In the lab, GeSeTe (β) shows a density of 5.2 g/cm³ (phase obtained by shock compression). At the r²SCAN+rVV10 level, GeSeTe in C2/m shows a density of 5.979 g/cm³, a mean distance to the nearest neighbour of 2.609 Å, a lattice constant a of 13.19 Å, a lattice constant b of 3.654 Å, a lattice constant c of 6.992 Å and a β of the conventional cell of 113.0 °.
At the r2SCAN meta-GGA level, In$_2$Ga$_3$Sb$_2$As$_3$ in Imm2 shows a density of 5.491 g/cm³, a mean distance to the nearest neighbour of 2.562 Å, a lattice constant a of 4.244 Å, a lattice constant b of 4.273 Å, a lattice constant c of 30.25 Å and a mean distance from the Sb site to its 4 nearest neighbours of 2.703 Å.
According to r2SCAN meta-GGA, YAlF$_6$ in Fm$\bar{3}$m has a density of 3.039 g/cm³, a mean distance to the nearest neighbour of 1.850 Å, a lattice constant a of 7.950 Å and a mean distance from the Al site to its 6 nearest neighbours of 1.805 Å.
According to r2SCAN meta-GGA, InAl$_2$BAs$_4$ in Amm2 has a density of 4.551 g/cm³, a mean distance to the nearest neighbour of 2.300 Å, a lattice constant a of 3.936 Å, a lattice constant b of 7.954 Å, a lattice constant c of 11.17 Å and a mean distance from the As site to its first shell of neighbours of 2.385 Å.
At the r2SCAN meta-GGA level, CsBe$_4$P$_2$As in P4/mmm shows a density of 3.568 g/cm³, a mean distance to the nearest neighbour of 2.384 Å, a lattice constant a of 3.730 Å, a lattice constant c of 10.23 Å and a mean distance from the Be site to its 4 nearest neighbours of 2.278 Å.
According to r2SCAN meta-GGA, Ag$_4$Cu in I4/mmm has a density of 10.20 g/cm³, a mean distance to the nearest neighbour of 2.757 Å, a lattice constant a of 2.861 Å, a lattice constant c of 19.70 Å and a mean distance from the Ag site to its 12 nearest neighbours of 2.861 Å.
According to r²SCAN+D3(BJ), CuH$_4$WNS$_4$ in I$\bar{4}$ has a density of 3.816 g/cm³, a mean distance to the nearest neighbour of 1.680 Å, a lattice constant a of 7.960 Å, a lattice constant c of 5.406 Å and a mean distance from the Cu site to its 4 nearest neighbours of 2.296 Å.
At the DFT (PBEsol) level, Cs3RbPb4I12 in Pm shows a density of 5.441 g/cm³, a mean distance to the nearest neighbour of 3.288 Å, a lattice constant a of 10.39 Å, a lattice constant b of 4.751 Å, a lattice constant c of 17.54 Å and a β of the conventional cell of 90.09 °.